Calculated properties

| Compound | Space group | Case | Theory | Remark | Result |
|---|---|---|---|---|---|
| (11-20) BaCoF6 surface | R-3m, no. 166 | thickness t = 3.6 Å | PBEsol | - | maximum local spin moment 0.766 Bohr magnetons |
| (001) LaCrS3 surface | Pnma, no. 62 | thickness t = 13.0 Å | optB88-vdW | - | maximum local spin moment 3.055 Bohr magnetons |
| (110) CsMoO3 surface | P21/m, no. 11 | thickness t = 8.0 Å | r2SCAN | - | maximum local spin moment 0.934 Bohr magnetons |
| CuMnGaS3 | P1, no. 1 | - | HSE06 | - | maximum local spin moment 4.414 Bohr magnetons |
| NiTe2V2O10 | P-1, no. 2 | - | PBEsol+SOC | - | maximum local spin moment 1.448 Bohr magnetons; maximum magnitude of the site-projected orbital moment 0.149 Bohr magnetons |
| LaRuFeP2 | I-4m2 | (100) surface, 3.9 Å film | HISS | - | maximum local spin moment 2.491 Bohr magnetons |
| rhombohedral NdOF | R-3m, no. 166 | - | HSE06 | - | maximum local spin moment 2.888 Bohr magnetons |
| Hf3V2Se9Te | P3m1, no. 156 | - | rVV10 | - | maximum local spin moment 1.334 Bohr magnetons |
| Ra2MnF6 | P-3m1, no. 164 | neutral Ra vacancy (VRa), 27-atom simulation cell | r2SCAN | doubtful: the cell's symmetry or starting geometry may have kept it from a lower structure | maximum local spin moment 4.032 Bohr magnetons |
| PbCo2F6 | P-31m, no. 162 | - | PBEsol | - | maximum local spin moment 2.559 Bohr magnetons |
| (001) MoGaO3 surface | C2/c, no. 15 | thickness t = 7.8 Å | N12 | not the ground state | maximum local spin moment 2.250 Bohr magnetons |
| Hf3VTe8 | R-3m, no. 166 | freestanding sheet, 1 monolayer | GAM | doubtful | maximum local spin moment 1.939 Bohr magnetons |
| ScVO3 | Pnma, no. 62 | - | LDA | - | maximum local spin moment 1.969 Bohr magnetons |
| VPt2S3Se3 | Cm, no. 8 | freestanding sheet, 1 monolayer | r²SCAN+D3(BJ) | - | maximum local spin moment 1.318 Bohr magnetons |
| InSnVBr6 | P312, no. 149 | - | PBEsol | - | maximum local spin moment 1.998 Bohr magnetons |
| CuRuBr6 | C2/m, no. 12 | freestanding sheet, 2 layers thick | r²SCAN+D3(BJ) | - | maximum local spin moment 1.328 Bohr magnetons |